Cu2InAlSe4 [I-4] was studied in HSE, where its computed band gap equals 1.48 eV.
Within r2SCAN+U+rVV10, Ni3Si2O5(OH)4 [#157] is found to have a shear modulus of 34 GPa and a Young's modulus of 90 GPa.